Simulation summary

HSE03 predicts that the (110) face of ScYN₂ (space group P4/mmm) (thickness t = 4.7 Å) has an ionisation energy of 3.30 eV.

HSE06@PBE gives the (100) surface of ZnO (space group P42/mnm) (8.3 Å film) an ionisation energy of 7.16 eV. When ZnO (P63mc) is measured, the ionisation energy is 8 eV (approximate).

DFT-LDA predicts that the (11-20) surface of Li5Cl3Br2 (space group R-3m) (3.6 Å film) has an ionisation energy of 6.82 eV.

PBEsol+D3(BJ) predicts that a nanosheet of Al₂TeSe (remark: doubtful) has an ionisation energy of 4.63 eV.